Computed values

At the DFT-r2SCAN level, vanadium dioxide in No. 60 shows a largest atom-resolved magnetic moment of 0.87 Bohr magnetons, a magnetic polarization J of 0.40 T, a Fermi-level spin polarization magnitude of 100 % and an energy change from FM to the most stable non-FM ordering of 23 meV per magnetic atom.
At the DFT-r2SCAN level, CoNi4Si in Amm2 shows a ρ_calc of 8.45 g/cm^3, a cohesive energy per atom of 4.88 eV/atom and a D(E_F) of 0.604 per eV per atom.
According to r2SCAN+U, LiFeSiO4 in No. 7 has a cell volume per atom of 12 A^3/atom.
At the r2SCAN+U+rVV10 level, CuMnF5 in C2/c shows a calculated band gap of 1.2 eV.
At the DFT-HSE06 level, Ba4Sb2O in I4mm shows a calculated band gap of 1.2 eV.
According to DFT-PBE, beta-K2Hg3Ge2S8 has an E_form of -0.6 eV/atom.
According to r2SCAN+U, NaCaCrF6 in No. 149 has an E_form of -3.5 eV/atom.
At the DFT-r2SCAN level, Ba2LaTaO6 in No. 12 shows a magnetic moment per atom of 0.0 μB per atom.
According to r2SCAN+rVV10, Nb2I7 in No. 5 has a ρ_calc of 5.46 g/cm^3, an E_hull (compound itself excluded from the hull) of 73 meV/atom and a cohesive energy per atom of 3.16 eV/atom.
According to DFT-r2SCAN, CeMgRe2B8 in No. 38 has a calculated band gap of 0.0 eV.
At the DFT-r2SCAN level, U2WC3 in P63/mmc shows a ρ_calc of 14.91 g/cm^3, an E_hull (compound itself excluded from the hull) of 74 meV/atom, a cohesive energy per atom of 7.22 eV/atom and a D(E_F) of 0.67 per eV per atom.
According to DFT-HSE06, Cs2TlInF6 in Fm-3m has a calculated E_g^dir of 5.84 eV.
At the DFT-PBE level, Y3Cu4Si4 in No. 71 shows a modulus of rigidity of 76 GPa and a Young's modulus (Y) of 185 GPa.
According to r2SCAN+U+rVV10, GaCl in Fm-3m has a magnetic moment per atom of 0.0 μB per atom.
According to r2SCAN+rVV10, Cs2Cu2Cl5 in No. 123 has an E_form of -1.5 eV/atom.
At the r2SCAN+U level, NaFe2F6 in No. 102 shows a ρ_calc of 3.69 g/cm^3 and an E_hull (compound itself excluded from the hull) of 1 meV/atom.